First-principles data

1. W3V2Si3C (P6_3/mcm): r²SCAN TD-DFT reflectivity R at λ = 58.4 nm 34.2 %, TD-DFT reflectivity R at λ = 30.4 nm 0.28 %, inverse absorption coefficient α⁻¹ at 58.4 nm from time-dependent density functional theory 8.8 nm, inverse absorption coefficient α⁻¹ at 30.4 nm from time-dependent density functional theory 23.3 nm
2. BeCN2 (Pna21): LDA TD-DFT reflectivity R at λ = 58.4 nm 31.2 %, TD-DFT reflectivity R at λ = 30.4 nm 3.01 %, inverse absorption coefficient α⁻¹ at 58.4 nm from time-dependent density functional theory 4.5 nm, inverse absorption coefficient α⁻¹ at 30.4 nm from time-dependent density functional theory 17.5 nm
3. SiB2S3 (Im-3): r²SCAN TD-DFT reflectivity R at λ = 58.4 nm 8.5 %, TD-DFT reflectivity R at λ = 30.4 nm 0.23 %, inverse absorption coefficient α⁻¹ at 58.4 nm from time-dependent density functional theory 17.2 nm, inverse absorption coefficient α⁻¹ at 30.4 nm from time-dependent density functional theory 247.2 nm
4. Be2IrW (Fm-3m): r²SCAN TD-DFT reflectivity R at λ = 58.4 nm 34.5 %, TD-DFT reflectivity R at λ = 30.4 nm 1.04 %, inverse absorption coefficient α⁻¹ at 58.4 nm from time-dependent density functional theory 6.0 nm, inverse absorption coefficient α⁻¹ at 30.4 nm from time-dependent density functional theory 12.9 nm